Computed values

We ran LDA on Mg₅S₄Te in I4̄m2, #119 ((001)-plane biaxial strain: +0.75%) and found that its E(ε) − E(0) is 0.270 meV per atom and its half-trace of the in-plane stress tensor (compression negative) is 0.232 GPa.
We ran PET-OMat-S (machine-learned potential) on Cd₂Hg₃S₃Se₂ in Imm2, #44 ((001)-plane biaxial strain: +2.4%) and found that its E(ε) − E(0) is 3.956 meV per atom and its half-trace of the in-plane stress tensor (compression negative) is 0.926 GPa.
When PtS₂Cl₂ in C2/m, #12 (+1.6% [010] uniaxial strain) is calculated with vdW-DF-cx, the E(ε) − E(0) is 1.645 meV per atom and the σ_uniaxial (tensile > 0) is 1.591 GPa.
When zinc selenide (ZnSe) in R3m, #160 ((0001)-plane biaxial strain: -1%) is calculated with PBEsol, the E(ε) − E(0) is 1.867 meV per atom and the half-trace of the in-plane stress tensor (compression negative) is -1.354 GPa.
We ran PET-MAD-S 1.6 (machine-learned potential) on cobalt digermanide (CoGe₂) in Cmce, #64 ((100)-plane biaxial strain: -1.5%) and found that its E(ε) − E(0) is 5.191 meV per atom and its half-trace of the in-plane stress tensor (compression negative) is -3.937 GPa.
When GeSi₇ in Cm, #8 ((001)-plane biaxial strain: -1.6%) is calculated with GFN1-xTB (tight binding), the E(ε) − E(0) is 5.447 meV per atom and the half-trace of the in-plane stress tensor (compression negative) is -2.483 GPa.
When Mo₂CrS₂Se₄ in P3m1, #156 ((0001)-plane biaxial strain: -1%) is calculated with r²SCAN+rVV10 (remark: not the ground state; doubtful), the E(ε) − E(0) is 2.775 meV per atom and the half-trace of the in-plane stress tensor (compression negative) is -2.253 GPa.
We ran r²SCAN on double perovskite tricalcium tungstate ((100)-plane biaxial strain: +1.2%) and found that its E(ε) − E(0) is 2.829 meV per atom and its half-trace of the in-plane stress tensor (compression negative) is 2.888 GPa.